Simulation summary

With r2SCAN+rVV10, we obtain for the band of the O-H stretch of weakly hydrogen-bonded OH bonded to Si (the higher in wavenumber of 2 such; 4 modes per cell) on low-cristobalite SiO<sub>2</sub>(101) (single-silanol coverage: 4.9 nm⁻²) (1.6 nm² surface cell) (remark: such values missed their lab check in r2SCAN+rVV10) a harmonic vibrational frequency (intensity-weighted average) of 3770 cm-1 and a harmonic band position after H → D exchange of 2746 cm-1.